Simulation summary

cyclo[CH(SiI)CHCHCHCH]/CoSi2(111) adsorption system (Si-terminated surface) by rev-vdW-DF2 -> net Bader charge of the adsorbate -0.86 e, work function change upon adsorption at one adsorbate per 1.12 nm² -0.45 eV, highest-frequency harmonic mode of the adsorbate 3102 cm^-1
non-crystalline In–Ga–Zn oxide with [In]:[Ga]:[Zn] = 2:2:1, O atom (bonded to 1 In, 1 Ga and 1 Zn; 3.13 Å from the defect) at interstitial H (charge -1; as H on metal; nearest metals Ga at 1.6 Å, In at 2.5 Å, Zn at 3.3 Å, Zn at 3.3 Å and In at 3.3 Å) by HSE06 on r2SCAN geometries (remark: such values missed their lab check; a learned potential made the glass; usually not the lowest form at this charge) -> ¹⁷O quadrupolar coupling constant C_Q 4.98 MHz
H* on Mo(110) with 12.5 pre-adsorbed CO* per nm², 1.12 nm² cell by optB88-vdW//rev-vdW-DF2 (remark: the same calculation in rev-vdW-DF2 missed its lab check on clean surfaces) -> formation energy referenced to gas-phase H2 -0.10 eV, adsorption energy penalty vs. the clean surface (positive = weaker binding) 0.57 eV
clean TiSi2(001) with the C54 structure, reaction [C5H4N]* + Ru(tmm)(CO)3 → [C5H4N]Ru(tmm)(CO)2* + CO (Ru(tmm)(CO)3 = tricarbonyl(trimethylenemethane)ruthenium) at a full inhibitor layer of pyridine (bound by pyridine → C5H4N* + H*; 3.8 per nm²), less one molecule per cell,, 1.57 nm² cell, gas at 10 Pa by transition-state theory on r2SCAN+rVV10 (remark: not checked against measurements; a structure isn't fully relaxed; an upper limit; from a constrained structure, not a true saddle; the final products' energy is unknown; the slab has a lower form; the true top may be higher; with estimated vibrations) -> common logarithm of the net per-site reaction rate in s⁻¹ at 150 °C, competition from other reactions ignored -25.9, common logarithm of the net per-site reaction rate in s⁻¹ at 250 °C, competition from other reactions ignored -21.4, common logarithm of the net per-site reaction rate in s⁻¹ at 350 °C, competition from other reactions ignored -18.3
tantalum carbide (TaC) [Fm-3m] by RPBE on rescaled r2SCAN geometries -> E_f -0.64 eV atom⁻¹; vs measured: formation enthalpy -146.5 kJ/mol (298 K)
lone Ir adatom on 3% biaxially compressed Ta(110) by RPBE (remark: the same calculation in r2SCAN+rVV10 missed its lab check on metal adatoms) -> adatom adsorption energy, E_ads = E(slab+atom) − E(slab) − E(atom) -7.601 eV
Ge(100)-2×1 with the dangling bond of every dimer atom saturated by one H, etch step (*Ge)2GeF2 + HF(g) + H2O(g) → (*Ge)GeF3 + *GeH + H2O(g) (HF breaking the Ge-Ge back bond, with H2O as the proton's relay; once the site has reacted with 1 HF), 1.28 nm² cell by HSE06-D3(BJ)//r2SCAN+rVV10 with a ωB97M-V cluster correction (remark: not checked against measurements) -> total binding energy of the two coadsorbed reactants relative to the free molecules and surface (negative if bound) -0.89 eV, relative energy of the separated products (separated reactants = 0) -0.09 eV, reaction energy from separated reactants to adsorbed products -0.41 eV, desorption energy of the gas-phase product 0.32 eV
nonpolar orthorhombic Pbcn polymorph of Hf0.5Zr0.5O2 at cation fractions of 12.5% Ga and 12.5% Nb, stress-free, one quasi-random Hf12Zr12Ga4Nb4O64 cell by PBEsol (remark: not checked against measurements) -> energy difference from the polar Pca2_1 phase, E − E(Pca2_1) 25.3 meV per formula unit
amorphous In-Ga-O with In:Ga = 1:5, Ga atom (bonded to 4 O; 3.43 Å from the defect) at an O vacancy holding two H (charge 0; as two H on metals; the missing O was bonded to 3 Ga; nearest metals Ga at 2.0 Å, Ga at 2.0 Å, Ga at 2.5 Å, Ga at 3.2 Å and Ga at 3.6 Å) by r2SCAN (remark: not checked against measurements; a learned potential made the glass; with the core hole its sign may differ) -> initial-state contribution to the Ga 1s binding energy shift from the average over Ga atoms in the defect-free film -0.14 eV, Ga 1s binding energy shift in the initial-state approximation, relative to the same atom without the defect -0.07 eV
amorphous Si3N4 with 4.3×10¹⁴ cm⁻² NH2 and 4.3×10¹⁴ cm⁻² NH, reaction [C3H4F3S]* + MoO2Cl2 → Cl* + [C3H4F3S]MoO2Cl at a full inhibitor layer of CF3C2H4SH (bound by CF3C2H4SH + NH2* → C3H4SF3* + NH3; 3.4 per nm²), less one molecule per cell,, 1.16 nm² cell, gas at 10 Pa by transition-state theory on HSE06-D3(BJ)//r2SCAN+rVV10 (remark: not checked against measurements; a higher saddle may lie on the way; a lower path may exist; an unconfirmed saddle; its edge-sharing tetrahedra may be unusually reactive; one patch of a glass that a learned potential made; the reference layer relaxed to a lower form; the slab has a lower form; with estimated vibrations) -> log10 k_fwd (k_fwd in s⁻¹, adsorbed reactant) at 400 °C 2.0
cobalt (Co) [P6_3/mmc], cleavage through a sheet of Zr on Co sites in the (0001) plane, 4.78 Zr per nm² or 1 per 4 primitive cells of the plane, neutral cell, cut between atomic planes 1.98 Å apart by r2SCAN+rVV10 on rescaled PBEsol geometries (remark: not checked against measurements) -> relaxed cleavage energy (sum over both faces) 4.15 J/m^2
dangling bond of Ge3≡Ge• type near the Ge(001)/GeO2 interface, 1.5 Å into the Ge from interface 2, total charge 0, reaction: Ge• + H2 → Ge-H + H by r2SCAN+rVV10 (remark: one path at one site in one model; the released atom ends up bonded, not free; the reactants have a lower arrangement; not checked against measurements) -> initial-state energy relative to the isolated neutral dangling bond and gas-phase H2 0.13 eV
the reaction CH3CN* + O* → CH2CN* + OH* on Cu(111) by harmonic transition-state theory on rev-vdW-DF2 (remark: this method missed its lab check on barriers; a lower minimum lies just before the saddle) -> log₁₀(k1/s⁻¹), forward step, per site with θ = 1 for each adsorbed reactant, T = 200 °C 10.2, log₁₀(k1/s⁻¹), forward step, per site with θ = 1 for each adsorbed reactant, T = 300 °C 10.4, log₁₀(k1/s⁻¹), forward step, per site with θ = 1 for each adsorbed reactant, T = 400 °C 10.6
amorphous InGaZnO4, O atom (bonded to 1 In, 1 Ga and 1 Zn; 2.97 Å from the defect) at an O vacancy holding one H (charge -1; as H on metal; the missing O was bonded to 3 In and 1 Zn; nearest metals In at 2.1 Å, Zn at 2.3 Å, In at 2.5 Å, In at 2.8 Å and Ga at 3.0 Å) by HSE06 on r2SCAN geometries (remark: such values missed their lab check; a learned potential made the glass; it may ionize in a larger cell; metals trap two of the electrons, and in HSE06 such forms are almost never as stable as charge +1; includes a lasting rearrangement of the glass) -> ¹⁷O quadrupolar coupling constant C_Q 4.30 MHz
Cu2O(100) with 5.6 bridging OH per nm² (a model of copper's native oxide), H2 adsorbed on a full inhibitor layer of 3-hexyne (bound by hexyne + H* → C6H11*; 2.8 per nm²), 1.43 nm² cell by transition-state theory on optB88-vdW//r2SCAN+rVV10 (remark: r2SCAN+rVV10 missed its lab check on layers' densities and losses) -> log10[k_des,mol (s⁻¹)] at 350 °C 13.0, log10[k_des,mol (s⁻¹)] at 450 °C 13.0
bare W(110), trimethylamine adsorbed, 1.13 nm² cell by RPBE//r2SCAN+rVV10 (remark: not checked against measurements) -> energy of molecular adsorption, with negative values meaning bound -0.15 eV